Computed values

formula & space group & theory & electronic density of states near the Fermi level (within about 0.2 eV) [states/eV per atom] \\
\hline
In4BP5 & R3m, No. 160 & r2SCAN & 0.027 \\